[r²SCAN] NbTa3O6F6 in Pm, #6: mean atomic volume = 15.6 A^3/atom
[r2SCAN+rVV10] Hg3ZnS4 in Pmn21: mean atomic volume = 23.8 A^3/atom